First-principles data

Task: estimate the a collision-limit estimate on CCSD(T)//PBE0-D3(BJ) result for the gas-phase reaction BMe2(NiPr2) → BMe2 + NiPr2 (remark: not checked against measurements).
Answer: log10 of an upper bound on the high-pressure rate constant in s⁻¹ at 200 °C -34.2, log10 of an upper bound on the high-pressure rate constant in s⁻¹ at 300 °C -24.6 and log10 of an upper bound on the high-pressure rate constant in s⁻¹ at 400 °C -17.8

Q: What does DFT-r2SCAN give for C trapped at a vacancy in Mo in Im-3m (vacancies in equilibrium, under 1 bar each of CH4 and H2, if no compound forms) (remark: not checked against measurements)?
A: The common logarithm of the equilibrium C-to-host atom ratio in solid solution at 100 °C is -45.3, the common logarithm of the equilibrium C-to-host atom ratio in solid solution at 400 °C is -22.4 and the common logarithm of the equilibrium C-to-host atom ratio in solid solution at 800 °C is -11.5.

Q: What does DFT-r2SCAN give for the Σ97 (5 5 12)[1-10] symmetric tilt grain boundary in bcc Ta (remark: this method missed its lab check; may depend on the cell's size)?
A: The grain-boundary energy, γGB is 0.918 J/m² and the volume expansion per unit grain boundary area is 0.18 Å.

Task: estimate the r2SCAN ΔSCF result for a metal with a share of the trapped electrons at interstitial H (charge -1; with two electrons trapped on metals) in a-InGaZnO (In:Ga:Zn = 3:1:1) (remark: not checked against measurements; a learned potential made the glass; without the cell's charged background, about 0.2 eV higher per unit of positive charge; most sites may ionize in a larger cell; some sites include a lasting rearrangement of the glass; most sites are probably less stable than at charge +1).
Answer: Ga 2p core-level shift (CLS) averaged over 5 Ga sites and referenced to the mean Ga binding energy in the defect-free film -0.65 eV, lowest shift in Ga 2p core-electron binding energy (ΔCEBE) among 5 gallium sites, measured from the gallium mean in the defect-free film -0.87 eV and Ga 2p binding energy minus its mean over Ga atoms in the defect-free film, highest of 5 sites where the atom in question is Ga -0.22 eV